Sr2GeSe2S2 (space group Ama2) / PBEsol, with the gap widened to HSE06's / ε∞ (scissor-corrected to the HSE06 gap): 5.1 / static dielectric constant ε0 with a scissor correction to the HSE06 gap: 11.5